Computed values

compound & system & method & result \\
\hline
fifth transition state in the aqueous cleavage of the Si-N bond of Si(OSiH3)(NH2)2-NHSiH3 (a cluster model of silicon oxynitride) by HF with H3PO4 & 3 further explicit waters, etchant at 1 mol/L, its parts already together, associative path; at this point: Si-N breaks & ωB97M-V/SMD//B3LYP-D4 & WBI(Si–N_leaving) 0.05; IAO charge on the central Si atom 1.90 e; IAO charge on the leaving N -1.03 e \\
TS1 of Si-N scission by HF(aq) (silicon nitride modeled as the cluster Si(NH$_{2}$)$_{2}$(OH)-NHSiH$_{3}$) & 4 further explicit waters, etchant at 1 mol/L, associative path; at this point: Si-F forms & ωB97M-V/SMD//B3LYP-D4 & WBI(Si–N_leaving) 0.80; IAO charge on the central Si atom 1.81 e; IAO charge on the leaving N -1.19 e; Wiberg bond order (WBO) of the forming silicon–fluorine bond 0.14 \\
third intermediate in the aqueous cleavage of the Si-N bond of Si(NH2)(OH)2-N(SiH3)2 (a cluster model of silicon nitride) by two HF & 3 further explicit waters, etchant at 1 mol/L, its parts already together, associative path; at this point: adduct & ωB97M-V/SMD//B3LYP-D4 & WBI(Si–N_leaving) 0.61; IAO charge on the central Si atom 1.85 e; IAO charge on the leaving N -1.33 e \\
transition state 2 of the Si(NH$_{2}$)$_{2}$(OH)-NHSiH$_{3}$ + HF$_{2}$⁻ reaction in water (Si-N cleavage, silicon nitride cluster model) & 6 further explicit waters, etchant at 1 mol/L, associative path; at this point: 3 H transfers & ωB97M-V/SMD//B3LYP-D4 & WBI(Si–N_leaving) 0.58; IAO charge on the central Si atom 1.81 e; IAO charge on the leaving N -1.07 e \\
TS3 for Si–N cleavage in SiF$_{3}$-NHSiH$_{3}$ (Si3N4 cluster model) by HF in water & 1 further explicit water, etchant at 1 mol/L, associative path; at this point: Si-O forms & ωB97M-V/SMD//B3LYP-D4 & WBI(Si–N_leaving) 0.47; IAO charge on the central Si atom 2.06 e; IAO charge on the leaving N -0.95 e; Wiberg bond order (WBO) of the forming silicon–oxygen bond 0.04 \\
third intermediate in the aqueous cleavage of the Si-N bond of Si(NH2)(OH)2-NHSiH3 (a cluster model of silicon nitride) by HF2⁻ with NH4⁺ & 3 further explicit waters, etchant at 1 mol/L, its parts already together, associative path; at this point: adduct & ωB97M-V/SMD//B3LYP-D4 & WBI(Si–N_leaving) 0.40; IAO charge on the central Si atom 1.85 e; IAO charge on the leaving N -0.94 e; Si-F Wiberg bond order (new bond) 0.55 \\
intermediate along the aqueous pathway breaking the Si–N bond of the Si3N4 model cluster Si(NH$_{2}$)$_{3}$-NH$_{2}$ with anionic HF$_{2}$⁻ & 6 further explicit waters, etchant at 1 mol/L, associative path; at this point: adduct & ωB97M-V/SMD//B3LYP-D4 & WBI(Si–N_leaving) 0.41; IAO charge on the central Si atom 1.77 e; IAO charge on the leaving N -0.78 e; Si-F Wiberg bond order (new bond) 0.48 \\
the third intermediate in the aqueous cleavage of the Si-N bond of SiF3-N(SiH3)2 (a cluster model of silicon nitride) by F⁻ & 1 further explicit water, etchant at 1 mol/L, associative path; at this point: adduct & ωB97M-V/SMD//B3LYP-D4 & WBI(Si–N_leaving) 0.34; IAO charge on the central Si atom 1.96 e; IAO charge on the leaving N -1.10 e; Si-O Wiberg bond order (new bond) 0.61 \\
fifth transition state in the aqueous cleavage of the Si-N bond of Si(NH2)2(OH)-NHSiH3 (a cluster model of silicon nitride) by acid hydrolysis with H3O⁺ & 4 further explicit waters, etchant at 1 mol/L, associative path; at this point: 3 H transfers & ωB97M-V/SMD//B3LYP-D4 & WBI(Si–N_leaving) 0.59; IAO charge on the central Si atom 1.76 e; IAO charge on the leaving N -1.11 e \\
second intermediate for Si-N bond breaking in wet etching of silicon nitride by aqueous H$_{2}$PO$_{4}$⁻ (cluster model Si(OH)F$_{2}$-NHSiH$_{3}$) & 3 further explicit waters, etchant at 1 mol/L, associative path; at this point: adduct & ωB97M-V/SMD//B3LYP-D4 & WBI(Si–N_leaving) 0.43; IAO charge on the central Si atom 1.95 e; IAO charge on the leaving N -0.95 e \\
first intermediate in the aqueous cleavage of the Si-N bond of Si(OSiH3)(NH2)2-NHSiH3 (a cluster model of silicon oxynitride) by HF2⁻ with NH4⁺ & 3 further explicit waters, etchant at 1 mol/L, its parts already together, associative path; at this point: adduct & ωB97M-V/SMD//B3LYP-D4 & WBI(Si–N_leaving) 0.76; IAO charge on the central Si atom 1.80 e; IAO charge on the leaving N -1.18 e; Si-F Wiberg bond order (new bond) 0.46 \\
second transition state in the aqueous cleavage of the Si-N bond of Si(OSiH3)(NH2)2-NHSiH3 (a cluster model of silicon oxynitride) by two HF & 3 further explicit waters, etchant at 1 mol/L, its parts already together, associative path; at this point: 2 H transfers & ωB97M-V/SMD//B3LYP-D4 & WBI(Si–N_leaving) 0.79; IAO charge on the central Si atom 1.82 e; IAO charge on the leaving N -1.18 e \\
third intermediate in the aqueous cleavage of the Si-N bond of Si(NH2)2(OH)-NHSiH3 (a cluster model of silicon nitride) by acid hydrolysis with H3O⁺ & 2 further explicit waters, etchant at 1 mol/L, associative path; at this point: adduct & ωB97M-V/SMD//B3LYP-D4 & WBI(Si–N_leaving) 0.69; IAO charge on the central Si atom 1.77 e; IAO charge on the leaving N -1.20 e \\
first transition state in the aqueous cleavage of the Si-N bond of Si(OH)3-NHSi(OH)3 (a cluster model of silicon nitride) by HO2⁻ (keeping its O-O bond) & 3 further explicit waters, etchant at 1 mol/L, associative path; at this point: Si-O forms & ωB97M-V/SMD//B3LYP-D4 & WBI(Si–N_leaving) 0.76; IAO charge on the central Si atom 1.87 e; IAO charge on the leaving N -1.22 e; Wiberg bond order (WBO) of the forming silicon–oxygen bond 0.13 \\
second intermediate in the aqueous cleavage of the Si-N bond of Si(OSiH3)(NH2)2-NHSiH3 (a cluster model of silicon oxynitride) by HO2⁻ (keeping its O-O bond) & 3 further explicit waters, etchant at 1 mol/L, associative path; at this point: adduct & ωB97M-V/SMD//B3LYP-D4 & WBI(Si–N_leaving) 0.36; IAO charge on the central Si atom 1.73 e; IAO charge on the leaving N -0.97 e \\
first transition state in the aqueous cleavage of the Si-N bond of Si(OSiH3)3-NHSiH3 (a cluster model of silicon oxynitride) by H2F3⁻ & 3 further explicit waters, etchant at 1 mol/L, associative path; at this point: Si-F forms and 2 H transfers & ωB97M-V/SMD//B3LYP-D4 & WBI(Si–N_leaving) 0.80; IAO charge on the central Si atom 1.85 e; IAO charge on the leaving N -1.18 e; Wiberg bond order (WBO) of the forming silicon–fluorine bond 0.15 \\
the second transition state in the aqueous cleavage of the Si-N bond of Si(NH2)F2-N(SiH3)2 (a cluster model of silicon nitride) by H2PO4⁻ & 3 further explicit waters, etchant at 1 mol/L, associative path; at this point: 2 H transfers & ωB97M-V/SMD//B3LYP-D4 & WBI(Si–N_leaving) 0.74; IAO charge on the central Si atom 1.87 e; IAO charge on the leaving N -1.31 e \\
the first transition state in the aqueous cleavage of the Si-N bond of SiCl(OH)2-NHSiH3 (a cluster model of nitride with leftover Cl) by F⁻ with NH4⁺ & 3 further explicit waters, etchant at 1 mol/L, its parts already together, associative path; at this point: Si-F forms & ωB97M-V/SMD//B3LYP-D4 & WBI(Si–N_leaving) 0.79; IAO charge on the central Si atom 1.72 e; IAO charge on the leaving N -1.19 e; Wiberg bond order (WBO) of the forming silicon–fluorine bond 0.13 \\
third intermediate in the aqueous cleavage of the Si-N bond of SiCl(OH)2-NHSiH3 (a cluster model of nitride with leftover Cl) by F⁻ with NH4⁺ & 3 further explicit waters, etchant at 1 mol/L, its parts already together, associative path; at this point: adduct & ωB97M-V/SMD//B3LYP-D4 & WBI(Si–N_leaving) 0.42; IAO charge on the central Si atom 1.79 e; IAO charge on the leaving N -0.94 e; Si-F Wiberg bond order (new bond) 0.57 \\
IM3 in the aqueous-phase reaction of OH⁻ with the Si-N bond of SiF$_{3}$-N(CH$_{3}$)$_{2}$ (SiCN cluster model) & 3 further explicit waters, etchant at 1 mol/L, associative path; at this point: adduct & ωB97M-V/SMD//B3LYP-D4 & WBI(Si–N_leaving) 0.37; IAO charge on the central Si atom 1.95 e; IAO charge on the leaving N -0.48 e; Si-O Wiberg bond order (new bond) 0.91 \\
the intermediate in the aqueous cleavage of the Si-N bond of Si(OH)3-NH2 (a cluster model of silicon nitride) by HF & 2 further explicit waters, etchant at 1 mol/L, associative path; at this point: adduct & ωB97M-V/SMD//B3LYP-D4 & WBI(Si–N_leaving) 0.42; IAO charge on the central Si atom 1.91 e; IAO charge on the leaving N -0.77 e; Si-F Wiberg bond order (new bond) 0.48 \\
first transition state in the aqueous cleavage of the Si-N bond of Si(NHSiH3)(NH2)2-NH2 (a cluster model of silicon nitride) by HO2⁻ (keeping its O-O bond) & 3 further explicit waters, etchant at 1 mol/L, associative path; at this point: Si-O forms & ωB97M-V/SMD//B3LYP-D4 & WBI(Si–N_leaving) 0.75; IAO charge on the central Si atom 1.71 e; IAO charge on the leaving N -1.02 e; Wiberg bond order (WBO) of the forming silicon–oxygen bond 0.17 \\
first intermediate in the aqueous cleavage of the Si-N bond of Si(CH3)2(NH2)-NHSiH3 (a cluster model of SiCN) by HF with H3PO4 & 3 further explicit waters, etchant at 1 mol/L, its parts already together, associative path; at this point: adduct & ωB97M-V/SMD//B3LYP-D4 & WBI(Si–N_leaving) 0.74; IAO charge on the central Si atom 1.62 e; IAO charge on the leaving N -1.15 e; Si-F Wiberg bond order (new bond) 0.43 \\
fourth intermediate in the aqueous cleavage of the Si-N bond of Si(NH2)2(OH)-NHSiH3 (a cluster model of silicon nitride) by acid hydrolysis with H3O⁺ & 6 further explicit waters, etchant at 1 mol/L, associative path; at this point: adduct & ωB97M-V/SMD//B3LYP-D4 & WBI(Si–N_leaving) 0.76; IAO charge on the central Si atom 1.77 e; IAO charge on the leaving N -1.19 e \\
second reaction intermediate for Si–N bond cleavage by H$_{3}$PO$_{4}$ in the silicon nitride cluster model Si(NH$_{2}$)$_{2}$(OH)-NHSiH$_{3}$ in aqueous solution & 2 further explicit waters, etchant at 1 mol/L, associative path; at this point: adduct & ωB97M-V/SMD//B3LYP-D4 & WBI(Si–N_leaving) 0.65; IAO charge on the central Si atom 1.75 e; IAO charge on the leaving N -1.17 e \\
second transition state of the water-only wet etch step breaking the Si-N bond of the silicon nitride cluster SiF$_{3}$-NHSiH$_{3}$ & no further explicit waters, etchant at 1 mol/L, associative path; at this point: Si-N breaks & ωB97M-V/SMD//B3LYP-D4 & WBI(Si–N_leaving) 0.06; IAO charge on the central Si atom 2.12 e; IAO charge on the leaving N -1.02 e \\